Computed values

formula, symmetry, method, net magnetic moment [μB per atom]
VIO5, P21, r2SCAN+D4, 0.00
Ge4K8O15Zn4, P2_1, r2SCAN, 0.00